First-principles data

We ran DFT (LDA) on Sc4BiTe2Se (space group I4/mmm) (remark: doubtful: it includes the strain energy of another functional's geometry) and found that its mixing enthalpy with respect to I4/mmm Sc4BiTe3 and I4/mmm Sc4BiSe3 is 15.67 meV per atom.